At the optB88-vdW//rev-vdW-DF2 level, the reaction C2* → 2 C* on Si-terminated IrSi(011) (axes b < a < c) (remark: not checked against measurements) shows a Δ_rE for separately adsorbed species of 1.66 eV.
According to harmonic transition-state theory on RPBE//rev-vdW-DF2, the reaction tmeda* → CH3N(CH3)CH2CHN(CH3)CH3* + H* on Ni(111) (tmeda: tetramethylethylenediamine) (remark: the reactant is unbound in this method, so this means little) has a log10 of the forward rate constant in s⁻¹ at 200 °C of 10.4, a log10 of the forward rate constant in s⁻¹ at 300 °C of 11.1 and a log10 of the forward rate constant in s⁻¹ at 400 °C of 11.6.
According to scalar-relativistic r2SCAN, a free pair of neutral lithium and manganese atoms (lowest electronic state found) has a highest occupied molecular orbital energy at a separation of 0.3 Å of -4.93 eV, a highest occupied molecular orbital energy at a separation of 0.35 Å of -5.05 eV, a highest occupied molecular orbital energy at a separation of 0.4 Å of -5.27 eV, a highest occupied molecular orbital energy at a separation of 0.45 Å of -5.27 eV, a highest occupied molecular orbital energy at a separation of 0.5 Å of -4.92 eV and a highest occupied molecular orbital energy at a separation of 0.6 Å of -4.61 eV.
At the r2SCAN+rVV10 level, wurtzite AlN with Sc on 50% of the cation sites ((0001) film at +2% biaxial strain, one quasi-random Al24Sc24N48 cell, single domain) (remark: not checked against measurements) shows an effective d33 of a film clamped by its substrate, along the film normal of 51.47 pm/V.
At the ωB97M-V//ωB97X-D3(BJ) level, the reaction Rh(C₂H₄)(g) + e⁻ → Rh⁺(g) + C₂H₄(g) + 2e⁻ (remark: not checked against measurements; an atom's spin-orbit lowering may be too small) shows a minimum energy thermochemically required for the reaction at 0 K of 8.94 eV.
At the DFT-HSE06 level, Li (Fm-3m) (r2SCAN structure) shows a product of bulk resistivity and electron mean free path, ρ₀λ, for constant mean free path of 9.64 ×10⁻¹⁶ Ω m².
At the DFT-PBEsol level, the step along [1-11] on the (110) surface of MoSi2 (C11b structure, unreconstructed, one layer high, from the vicinal (4 3 -1) surface with terraces 13.7 Å wide, lowest-energy edge termination in PBEsol at midway chemical potentials, whose least coordinated atom is Si with 5 neighbours, stoichiometric) (remark: the same calculation in r2SCAN+rVV10 missed its lab check) shows a formation energy per step-edge period of 556 meV and a step formation energy β per unit length of 123.2 meV/Å.
At the rev-vdW-DF2//r2SCAN+rVV10 level, the reaction Ti(HCOO)2* + HCOOH(g) → Ti(HCOO)3* + H* (on O) at a top Ti atom (originally bonded to 5 O) on bare r-TiO₂(110) (r = rutile) (1.15 nm² cell) (remark: not checked against measurements; a state may be metastable; sensitive to the slab's thickness) shows a reaction energy of ligand uptake of -0.52 eV.
At the transition-state theory on rev-vdW-DF2 with r2SCAN+rVV10's prefactor level, a lone zinc adatom on the bare (-111) facet of monoclinic-phase ZrO₂ (remark: the same calculation in r2SCAN+rVV10 missed its lab check on barriers; the prefactor is assumed, and may be tenfold off; only a scale, as the barrier is under 3 kT) shows a k_hop,2 per path, second-easiest direction (T = 250 °C) of 1.9e+12 s⁻¹ and a k_hop,2 per path, second-easiest direction (T = 400 °C) of 3.2e+12 s⁻¹.
According to DFT-HSE06, Pt on Ga's site in InGaZnO4 (P2/m) (with its cations ordered, in its lowest form at each charge) (remark: not checked against measurements) has an E_f(strained) − E_f(unstrained) for q = +1 at E_F = E_VBM, hydrostatic ΔV/V_0 = -1.5% of 117 meV, an E_f(strained) − E_f(unstrained) for q = +1 at E_F = E_VBM, hydrostatic ΔV/V_0 = +1.5% of -116 meV, a change in defect formation energy at -2% biaxial strain in the (001) plane for charge state +1, with the Fermi level at the VBM of 45 meV, a change in defect formation energy at +2% biaxial strain in the (001) plane for charge state +1, with the Fermi level at the VBM of -52 meV, a formation energy relative to the unstrained crystal at -1% strain under [100] uniaxial stress, charge +1, Fermi energy at the valence band edge of -58 meV and a formation energy relative to the unstrained crystal at +1% strain under [100] uniaxial stress, charge +1, Fermi energy at the valence band edge of 53 meV.
At the G0W0@r2SCAN on r2SCAN+rVV10 geometries level, P6_3mc AlN ((0001) film at 0% biaxial strain) (remark: the same calculation in HSE06 missed its lab check) shows a calculated band gap of 6.42 eV.
At the PBE0-D3(BJ) level, the gas-phase reaction SnH3(OH) → SnH2 + H2O shows a magnitude of the imaginary vibrational frequency at the first-order saddle point of 1386 cm-1, an interatomic distance between tin and hydrogen in the transition state, for the bond that breaks of 1.765 Å, an interatomic distance between tin and oxygen in the transition state, for the bond that breaks of 2.169 Å and a r‡(O···H), forming of 1.483 Å.
At the HSE06 on r2SCAN geometries level, an O atom (bonded to 1 In, 2 Ga and 1 Zn; 2.70 Å from the defect) at an O vacancy holding one H (charge +1; as H on metal; the missing O was bonded to 1 In and 2 Ga; nearest metals Ga at 1.9 Å, Ga at 1.9 Å, In at 2.7 Å, Zn at 3.4 Å and In at 3.5 Å) in amorphous phase of In-Ga-Zn-O with 1:3:2 cation stoichiometry (remark: such values missed their lab check; a learned potential made the glass) shows a nuclear quadrupole coupling constant C_Q of ¹⁷O of -3.70 MHz.
According to DFT-r2SCAN, Al impurity at the Sigma 11 (113) symmetric tilt boundary about [1-10] in fcc Ir (substituting for Ir 1.3 Å from the boundary plane, one solute atom per 0.86 nm²) (remark: this method missed its lab check) has a segregation energy ΔE_seg from a bulk Ir substitutional site (negative if bound) of -0.21 eV.
According to r2SCAN-D4//ωB97X-D3(BJ), the polar dissociation of an isolated RhCl₂(OH) molecule to RhCl(OH)⁺ and Cl⁻ by electron impact (remark: not checked against measurements; a ground state's spin is unsure) has a minimum energy thermochemically required for the reaction at 0 K of 8.51 eV.
At the r2SCAN-D4//ωB97X-D3(BJ) level, the gas-phase dissociative ionization e⁻ + C5F10O → i-C3F7⁺ + CF3CO + 2 e⁻ (parent molecule: perfluoro(3-methyl-2-butanone)) shows a minimum energy thermochemically required for the reaction at 0 K of 13.05 eV.
According to PBE0-D3(BJ)/SMD//B3LYP-D4 with no outer waters, the ligand-exchange equilibrium [Zn(H₂O)₆]²⁺ + C₂H₆O₂ ⇌ [Zn(C₂H₆O₂)(H₂O)₄]²⁺ + 2 H₂O in water (ligand, in any protonation state: ethylene glycol) (remark: the same calculation in ωB97M-V/SMD missed its lab check; the method's mean absolute error on like measurements is 8.8 log units) has a binding constant expressed as log10 K at 25 °C of 0.4.
According to r2SCAN+rVV10, the coincidence interface of Al-terminated θ-CuAl2(001) with Ti(0001) (matched at 3:15 surface cells, rotated by 15°, Ti strained by 0.1% and -3.6%) (remark: not checked against measurements; an idealized interface; the partner is strained, as a thick film wouldn't be; the partner has distorted; the interface was relaxed in a higher electronic state; its electronic or magnetic state is unsure) has a work of separation for cleavage within the CuAl₂, with its interfacial layer left attached of 2.56 J/m^2.
According to r2SCAN molecular dynamics, one impact of a neutral 15 eV Ar atom on rearranged form of amorphous SiO2 with F (incident along the normal, on a line that passes 0.56 Å from F 1.4 Å below the top and 0.92 Å from Si 2.3 Å below the top, slab at 0 K) (remark: one trajectory, not a mean; a learned potential made the glass) has a max. Ar depth relative to the highest host atom (positive below, negative above) of 1.11 Å, a nearest approach of the impinging particle to any fluorine atom of 1.75 Å, a nearest approach of the impinging particle to any oxygen atom of 2.33 Å and a nearest approach of the impinging particle to any silicon atom of 2.09 Å.
At the DFT-r2SCAN level, interstitial H at the Σ7 (321)[-111] symmetric tilt grain boundary in CsCl-type RuAl (most stable site, one solute atom per 1.00 nm²) shows a d_min(H-Ru) at the H solute of 1.74 Å, a d_min(H-Al) at the H solute of 1.93 Å, a Bader partial charge of the H impurity atom of -0.43 e and a V_Vor(H solute) of 9.4 Å³.
According to ωB97X-D3(BJ), gaseous AuMe(N2)⁺ (doublet, cation of: (dinitrogen)(methyl)gold) has an Au–C interatomic distance of 2.060 Å, a central atom–ligand distance d(Au–N) of 2.200 Å and a C–Au–N angle of 180 °.
According to DFT (LDA), monoclinic ZrO₂, space group P21/c, with Te substituted on 3.12% of the cation sublattice (stress-free, one quasi-random Zr31TeO64 cell) (remark: not checked against measurements) has a tr(ε_∞)/3 of 5.37.
At the a collision-limit estimate on ωB97M-V//PBE0-D3(BJ) level, the gas-phase reaction Cr(CO)5(NH3) → Cr(CO)4(NH3) + CO (remark: not checked against measurements) shows a log10 of an upper bound on the high-pressure rate constant in s⁻¹ at 200 °C of 3.8, a log10 of an upper bound on the high-pressure rate constant in s⁻¹ at 300 °C of 6.4 and a log10 of an upper bound on the high-pressure rate constant in s⁻¹ at 400 °C of 8.3.
At the DFT-PBEsol level, a cluster of 2 Mo atoms on a MoTe₂ monolayer (lowest form found, unreacted with the surface) (remark: the same calculation in r2SCAN+rVV10 missed its lab check; an atom lies within the surface; includes the cost of raising sunken adatoms to the surface; rests on an intact structure that is metastable against reacting with the surface) shows an E_b = [n E_adatom/slab − E_cluster/slab − (n − 1) E_slab]/n of -1.07 eV and an E_(N−1) + E_1 − E_N (adsorbed clusters and isolated adatom) of -2.13 eV.